a-HfO2 (6.7 OH/nm²), reaction MoOF4 → MoOF3* + F*, 1.19 nm² cell, gas at 10 Pa
functional: transition-state theory on r²SCAN+rVV10
remark: this method missed its lab check on sticking probabilities; a higher saddle may lie on the way; one patch of a glass that a learned potential made; other bonds change too
log10(k_−1/s⁻¹) for the reverse step at 250 °C: 5.7

methyl-terminated amorphous SiO2 with residual OH (2.8 Si-CH3 and 1.4 OH per nm²), a model of SiOCH, reaction O-H* + MoO2Br2 → O-MoO2Br* + HBr, 1.45 nm² cell, gas at 10 Pa
functional: transition-state theory on r²SCAN+rVV10
remark: this method missed its lab check on sticking probabilities; one patch of a glass that a learned potential made; the slab may have a lower form
log10(r_net / s⁻¹) per site at 150 °C, competing reactions neglected: -2.6
log10(r_net / s⁻¹) per site at 250 °C, competing reactions neglected: -2.4
log10(r_net / s⁻¹) per site at 350 °C, competing reactions neglected: -2.2
log10(r_net / s⁻¹) per site at 450 °C, competing reactions neglected: -2.0

extra Ga atom in ordinary-density amorphous SiO2 built by bond switching, Fermi level at mid-gap
functional: DD-PBE0 on r²SCAN geometries
remark: not checked against measurements; the glass is a bond-switching model
charge state with the lowest formation energy: 1 e

RuO(OH)* + H* -> RuO* + H2O* on Ru (10-11)
functional: RPBE//rev-vdW-DF2
remark: this method puts whole depositions too far uphill
reaction energy for separately adsorbed reactants and products: 0.74 eV

*CH3CO → *CH2CO + *H over Rh(111)
functional: optB88-vdW//rev-vdW-DF2
remark: the same calculation in rev-vdW-DF2 missed its lab check
forward barrier E_a,fwd, referenced to the adsorbed reactant: 0.86 eV

an O vacancy in amorphous In-Ga-Zn oxide (In:Ga:Zn = 10:1:1), 177-atom sample no. 3, Fermi level at the conduction band minimum, against ½O2
functional: HISS
remark: a learned potential made the glass; not checked against measurements
lowest defect formation energy over all sites, charge state 0: 2.58 eV

InGaZnO4 in a low-density amorphous state at 5.53 g/cm³, Ga atom (bonded to 4 O; 3.62 Å from the defect) at interstitial H (charge -1; as a hydroxyl; nearest metals Ga at 2.4 Å, In at 2.8 Å, In at 2.8 Å, Ga at 2.9 Å and Zn at 2.9 Å)
functional: DFT-r2SCAN
remark: such values missed their lab check; a learned potential made the glass; it may ionize in a larger cell; metals trap two of the electrons, and in HSE06 such forms are almost never as stable as charge +1; includes a lasting rearrangement of the glass; the sign means little, as η is near 1
nuclear quadrupole coupling constant C_Q of ⁷¹Ga: 14.9 MHz
asymmetry η_Q of the quadrupole coupling tensor: 0.96

beta-gallia (space group C2/m), substitutional lithium on the gallium site next to an oxygen vacancy, in its lowest form at each charge
functional: DFT-HSE06
remark: the supercell may bias an open shell's anisotropy; not checked against measurements
lowest principal elastic dipole moment at charge +1 and E_F = E_v (positive sign: defect expands the lattice): 1.8 eV
P_2 (principal elastic dipole components ordered P_1 ≤ P_2 ≤ P_3, positive = expansive), q = +1, E_F = E_VBM: 3.1 eV
largest eigenvalue of the defect force-dipole tensor at charge +1, with the Fermi level at the valence band edge (positive when the defect expands the lattice): 6.6 eV

BaPb3-type yttrium trialuminide, r2SCAN structure
functional: r²SCAN + Boltzmann transport with a constant relaxation time
remark: this method missed its lab check on Hall coefficients for a constant mean free path; the mean Hall coefficient's sign depends on the scattering that is assumed
ordinary low-field Hall coefficient R_H for B ∥ a at 295 K (negative for electrons): -0.817 ×10⁻¹⁰ m³/C
normal Hall coefficient at 295 K in a weak magnetic field parallel to c (negative for n-type conduction): -7.61 ×10⁻¹⁰ m³/C
direction-averaged initial slope dρ_H/dB of the ordinary Hall resistivity at 295 K (negative if electron-like): -3.08 ×10⁻¹⁰ m³/C

pair of neutral H and Ni atoms in vacuum, lowest electronic state found, relative to the separate atoms
functional: scalar-relativistic CCSD(T)
remark: not checked against measurements
V(r = 0.05 Å): 5570.4 eV
V(r = 0.07 Å): 3514.2 eV
V(r = 0.1 Å): 2073.7 eV
V(r = 0.125 Å): 1459.4 eV
V(r = 0.15 Å): 1077.9 eV
V(r = 0.2 Å): 636.4 eV

Ge (germanium), vacancy, at the measured lattice, charge -2, spin 1, about C3v symmetry, nucleus: Ge with 3 Ge at 2.49 to 2.51 Å, with the most spin, mean of 3 alike
functional: DFT-HSE06
remark: the ground state is unsure; probably depends on the cell's size; sensitive to the k-mesh
spin density integrated over the atom's Voronoi cell: 0.231 electrons
integrated s spin density inside the atomic PAW sphere: 0.052 electrons
p-projected spin magnetization within the atom's PAW sphere: 0.092 electrons
d contribution to the site's PAW-sphere spin magnetisation: 0.002 electrons

aq. Br2 oxidation of Ga(OH)2(H2O)-PH2 (Ga-P bond, GaP cluster model), 3 further explicit waters, etchant at 1 mol/L, multistep oxidation
functional: PBE0-D3(BJ)/SMD//B3LYP-D4
remark: this method missed its lab check; includes the metal's uptake of water; the metal may hold too few waters
complexation free energy at 25 °C (reactant complex minus separated reactants): 1.1 kJ/mol
Gibbs energy of the first intermediate relative to the separated reactants (with the bond whole and no new group other than water on the metal after the oxidant has split, 25 °C): -147.3 kJ/mol
Gibbs energy of the second intermediate relative to the separated reactants (with the bond whole and no new group other than water on the metal after the oxidant has split, 25 °C): -171.6 kJ/mol
Gibbs energy of the third intermediate relative to the separated reactants (with the bond whole and a new group other than water on the metal after the oxidant has split, 25 °C): -175.1 kJ/mol
ΔG(isolated reactants → Ga–P cleavage TS4) at 25 °C: -162.8 kJ/mol
ΔG_PC relative to isolated reactants (T = 25 °C): -276.7 kJ/mol

fluorinated (0001)-oriented alpha-phase Al2O3, fluorine areal density 15.3×10¹⁴ cm⁻², ligand transfer F* + SiHCl(CH3)2 → Cl* + SiHF(CH3)2, which hands Cl to a top Al atom (originally bonded to 3 O and 3 F), 1.37 nm² cell
functional: HSE06-D3(BJ)//r²SCAN+rVV10
remark: not checked against measurements
ΔE_ads before reaction (negative if bound): -0.38 eV
overall reaction energy for the lowest-energy surface structure found, separated reactants to separated products: 0.65 eV

gas-phase Cl-loss channel [MnCl2]⁺ → [MnCl]⁺ + Cl
functional: ωB97M-V//ωB97X-D3(BJ)
remark: not checked against measurements
0 K dissociation energy: 1.60 eV

amorphous In-Ga-Zn oxide (In:Ga:Zn = 5:1:3), In atom (bonded to 5 O at 2.05 to 2.27 Å), defect-free, quenched sample 1
functional: DFT-r2SCAN
remark: such values missed their lab check, which had only other elements; a learned potential made the glass
¹¹⁵In NQCC (C_Q): -330 MHz
asymmetry η_Q of the quadrupole coupling tensor: 0.52

reaction of the OH⁻ anion with SiH(OH)2–GeH3 (model compound for SiGe) that cleaves the Si–Ge linkage in water, 3 further explicit waters, etchant at 1 mol/L, associative path
functional: PBE0-D3(BJ)/SMD//B3LYP-D4
remark: this method missed its lab check; the change with temperature is unreliable; ωB97M-V's barriers for Ge and SiGe are far above those from measured etch rates
log10 of the Eyring rate constant per bond (s⁻¹) at 80 °C and 1 M etchant: 5.3

germanium-doped Hf0.5Zr0.5O2 in the polar Pca2_1 phase, Ge on 6.25% of cation sites, (001) film at -1% biaxial strain, one quasi-random Hf15Zr15Ge2O64 cell
functional: DFT (LDA)
remark: not checked against measurements
unit-cell dimension a: 5.162 angstrom
b-axis length: 4.927 angstrom
c-axis length: 5.037 angstrom

gas-phase dissociation Ru(acac)2(CO)2 → Ru(acac)2(CO) + CO, acac: acetylacetonato
functional: r²SCAN-D4//ωB97X-D3(BJ)
remark: not checked against measurements
BDE(0 K): 2.02 eV

abstraction reaction SiH(CH3)3 + O → SiH(CH2)(CH3)2 + OH in the gas phase
functional: ωB97X-D3(BJ)
newly formed O–H bond distance in product 2: 0.98 angstrom
Mayer bond order of the new O-H bond in the second product: 0.99
q(O) (Hirshfeld, second product): -0.17 e

CHC adsorbed on the W (110) facet
functional: RPBE//rev-vdW-DF2
remark: the same calculation in rev-vdW-DF2 missed its lab check
E_form using CH4 gas and H2 gas as references: 1.34 eV

gas-phase dissociative ionization e⁻ + GaCl(NMe3) → Ga(NMe3) + Cl⁺ + 2 e⁻
functional: PBE0-D3(BJ)//ωB97X-D3(BJ)
remark: not checked against measurements
thermodynamic energy threshold E_thr at 0 K: 17.75 eV

fluorine-doped silicate glass (SiOF) with 7 at% F (Si36F8O68 supercell), one Cl2 molecule, at one cell's lowest site, centred 3.03 Å from the nearest atom of the undisturbed glass, closest contact Cl to O 2.97 Å
functional: rev-vdW-DF2 on r²SCAN+rVV10 geometries
remark: not checked against measurements; the glass is a bond-switching model
incorporation energy E_inc (free-gas reference, negative means bound): -0.42 eV

the gas-phase dissociation SOF2 → SOF + F
functional: B2GP-PLYP-D3(BJ)//ωB97X-D3(BJ)
remark: not checked against measurements
BDE(0 K): 3.88 eV

a-TiO2 (4.1 OH/nm²), tricarbonyl(cycloheptatriene)molybdenum adsorbed, 1.46 nm² cell, gas at 10 Pa
functional: transition-state theory on rev-vdW-DF2//r²SCAN+rVV10
remark: not checked against measurements; one patch of a glass that a learned potential made
log10(θ) at adsorption-desorption equilibrium for the intact molecule, 250 °C, reactions ignored: -6.9

a-InGaZnO (In:Ga:Zn = 4:2:3), O atom (neighbours In at 2.08 Å (which has 5 O), In at 2.11 Å (6 O), In at 2.15 Å (5 O)), defect-free, quenched sample 2, 1 eV broadening, energy scale calibrated to ZnO's measured peak
functional: LAK with a full core hole on r²SCAN geometries
remark: not checked against measurements; a learned potential made the glass
σ_peak (O K-edge absorption, 1st of 4 peaks): 1.09 Mb
O K-edge absorption cross section at the 2nd of 4 peaks: 0.60 Mb
oxygen K-edge X-ray absorption cross section at peak 3 of 4: 0.65 Mb
O K-edge NEXAFS peak height (absolute cross section, 4th of 4 peaks): 0.45 Mb

the product complex of the gas-phase abstraction MoI4 + H → MoI3 + HI, quartet
functional: r²SCAN-D4//ωB97X-D3(BJ)
remark: not checked against measurements
H − H(separated reactants) at 298 K: -76.6 kJ/mol

wurtzite AlN with Gd on 8.33% of the cation sites, (0001) film at +3% biaxial strain, one quasi-random Al44Gd4N48 cell
functional: DFT-PBEsol
remark: the same calculation in r2SCAN+rVV10 missed its lab check
ε_∞,⊥: 5.00
out-of-plane optical dielectric constant (parallel to c): 5.18

bare Si(100) slab with p(2×2) dimer buckling, I atom (bonded to Si, and to Si of the surface) of intact adsorbed SiI4, coverage 0.85 per nm²
functional: PBEsol ΔSCF on r²SCAN+rVV10 geometries
remark: its lab check passed, but had no case like this; at best metastable, as a reacted form is lower
I 3d5/2 BE (vs. E_vac of the adsorbate-free surface, one-point calibration to experiment): 625.52 eV

reaction C2H2* → 2 CH* on Mo/Si-terminated tetragonal MoSi2(110)
functional: rev-vdW-DF2
remark: this method missed its lab check
forward barrier E_a,fwd, referenced to the adsorbed reactant: 1.65 eV
transition-state level on the energy profile, with the gas-phase reactant as zero: -1.47 eV

Cr3Si (trichromium silicide) (space group Pm-3n), random distribution of Si on the Cr sublattice, 6.2 per 100 lattice sites, or 8% of the Cr sites, atoms at rest, averaged over directions
functional: r²SCAN + Kubo-Greenwood on PBEsol geometries
remark: not checked against measurements
electrical resistivity in the T → 0 limit: 72.7 micro-ohm cm
ratio of residual resistivity ρ_0 to defect content: 12 μΩ cm per % of sites

bare TiN(100) slab, reaction HfCp(OMe)3 → C8H13HfO3* + H* (by C-H scission, with the H going to the surface's N; HfCp(OMe)3 = (cyclopentadienyl)trimethoxohafnium), 1.16 nm² cell
functional: rev-vdW-DF2//r²SCAN+rVV10
remark: r2SCAN+rVV10 missed its lab check on barriers; crowded by its periodic images
energy barrier with respect to the adsorbed state: 1.16 eV
E_TS − E(separated reactants): -1.71 eV

clean Si-Co-Si trilayer-terminated CoSi2(111), N atom (in C8H21N2Si; bonded to H, C and Si) of reacted SiH2(NHtBu)2 (split into C8H21N2Si (on Co and Si) and H (on Co and Si)), coverage 0.91 per nm²
functional: r²SCAN ΔSCF on r²SCAN+rVV10 geometries
remark: not checked against measurements; other products may be lower
core-level N 1s binding-energy shift (relative to N bonded to H, C and Si in gaseous SiH2(NHtBu)2, after adding the adsorbate-free surface's work function): -0.47 eV
initial-state part of the N 1s shift (relative to N bonded to H, C and Si in gaseous SiH2(NHtBu)2, after adding the adsorbate-free surface's work function): 1.60 eV
final-state (screening) part of the N 1s shift (relative to N bonded to H, C and Si in gaseous SiH2(NHtBu)2, after adding the adsorbate-free surface's work function): -2.07 eV